DFT results

Within r²SCAN+rVV10, CdHf2N3 (R-3m, no. 166) is found to have a net magnetic moment μ of 0.00 μB per atom.
NbGeSb (P4/nmm, no. 129) was studied in DFT (PBEsol), where its net magnetic moment μ equals 0.00 μB per atom.
Ba5Hf3Sb2O15 (R3m, no. 160) was studied in r2SCAN meta-GGA, where its net magnetic moment μ equals 0.00 μB per atom.
Within r²SCAN+rVV10, RbBrClF (Cm, no. 8) is found to have a net magnetic moment μ of 0.00 μB per atom.
Within r²SCAN+rVV10, CoScTe (F-43m) is found to have a net magnetic moment μ of 0.00 μB per atom.
CsBr2Cl (Pmn21, no. 31) was studied in r²SCAN+rVV10, where its net magnetic moment μ equals 0.00 μB per atom.
NaLuSi (F-43m, no. 216) was studied in r2SCAN meta-GGA, where its net magnetic moment μ equals 0.00 μB per atom.
Within r²SCAN+rVV10, KScO2 (P63/mmc) is found to have a net magnetic moment μ of 0.00 μB per atom.
Within HSE06+D3, GaTeCl (P3m1) is found to have a net magnetic moment μ of 0.00 μB per atom.
Within r2SCAN meta-GGA, CaTe3 (P3121, no. 152) is found to have a net magnetic moment μ of 0.00 μB per atom.
ordered Rb0.8K1.2TlCl3 (Immm, no. 71) was studied in r²SCAN+rVV10, where its net magnetic moment μ equals 0.00 μB per atom.
Within r2SCAN meta-GGA, Li2TiO3 (Pmmn, no. 59) is found to have a net magnetic moment μ of 0.00 μB per atom.